DFT results

formula, space group, system, measured, functional, remark, CBM depth below vacuum [eV]
GaAlP2, P3m1, "(11-20) surface, 11.5 Å film", -, revPBE, -, 3.9
CdP4, P21/c, "(010) surface, 10.2 Å film", -, DFT-r2SCAN, "doubtful: the cells may differ in a second way, such as a distortion that only some of them made, so their differences needn't come from the stated change", 4.2
H4NBr, P-43m, "(110) surface, 8.4 Å film", -, PBE+D3(BJ), -, 1.8
AlIn3Se4, -, sheet, -, DFT-r2SCAN, doubtful, 3.6
trigonal ordered InAs0.5Sb0.5(11-20) surface, P3m1, 9.0 Å thick film, -, PBEsol+D3(BJ), -, 4.1
chalcopyrite copper gallium diselenide(110) surface, -, 7.9 Å thick film, CuGaSe2 (I-42d): electron affinity = 4 eV, PBE+D3(BJ), -, 3.9
orthorhombic Ga2AlAsSb2(100) surface, Imm2, 8.5 Å thick film, -, DFT-PBEsol, -, 4.2
Al2AsSb, R3m, "(11-20) surface, 8.5 Å film", -, DFT-HSE06, -, 3.9
Al2SeS, P3m1, "sheet, 4 layers", -, PBEsol+D3(BJ), doubtful, 4.2
CdBiO2Cl, P21/m, "sheet, 1 layer", -, PBE+D3(BJ), -, 3.7
PbMgO2, P4/nmm, "(100) surface, 8.0 Å film", -, PBE+D3, -, 4.0
cesium magnesium chloride (CsMgCl3), -, "(11-20) film, ≈7-Å-thick layer with the outermost Cl substituted by H, indices in the ordered crystal's lattice basis", -, PBE0@PBE, -, 0.7
monoclinic ordered CdS0.75Se0.25(010) surface, Cm, 10.6 Å thick film, -, DFT (LDA), -, 4.7
BaSnF4, -, "neutral Sn vacancy in a sheet, 24-atom cell", -, DFT-PBEsol, -, 4.1
orthorhombic Ga2AlAs3(100) surface, Imm2, 10.1 Å thick film, -, rev-vdW-DF2, -, 4.5
trigonal Ge5Si(11-20) surface, P3m1, "H-passivated thin film, t = 4.0 Å", -, DFT (LDA), -, 3.2
3R-MoS2, R3m, "sheet, 3 layers", MoS2 (P63/mmc): electron affinity = 4 eV, PBE+D3(BJ), doubtful, 4.2
Sr3As4, Fdd2, "(010) surface, 8.9 Å film", -, DFT-PBEsol, -, 2.7
Al6As5P, Cm, "(010) surface, 12.1 Å film", -, DFT-r2SCAN, -, 4.2
monoclinic Na3In2CoO6(010) surface, C2/m, 4.7 Å thick film, -, DFT-PBEsol, -, 3.2
CuPt-type In0.5Al0.5P(11-20) surface, -, 4.0 Å thick film, -, HSE06@PBE, -, 3.4
trigonal InGaNAs(11-20) surface, P3m1, 5.6 Å thick film, -, DFT-PBE, -, 4.6
rock salt sodium iodide(110) surface, -, 9.1 Å thick film, NaI (Fm-3m): electron affinity = 1.5 eV, vdW-DF-cx, -, 2.6
rhombohedral GeBiSbTe4, R3m, "sheet, layer number N = 1", -, rev-vdW-DF2, doubtful, 5.0